formula; symmetry; case; method; remark; result
Mn2PdIn; F-43m; -; GGA-PBEsol; -; "density of states within about 0.2 eV of the Fermi energy 0.657 states/eV per atom; average Fermi velocity 3.430 10⁵ m/s; spin polarization near the Fermi level -1.73 %; highest spin magnetic moment among all atomic sites 3.598 μB"
Li7Au2; P-31m; -; DFT-LDA; doubtful: it includes the strain energy of another functional's geometry; heat of formation -0.3 eV/atom
ordered Sn0.6Ge0.1Si0.3; R3m; +1.5% equibiaxial strain in (0001); r²SCAN; doubtful: the k-mesh, or the interpolation on it, may be too coarse; density of states within about 0.2 eV of the Fermi energy 0.071 states/eV per atom
Ru5Mo3; P4/mmm; -; HSEsol; doubtful: the cell is unstable against strain in DFT; "C11 371.7 GPa; C12 378.8 GPa; C13 220.6 GPa; C33 404.7 GPa; C44 133.4 GPa"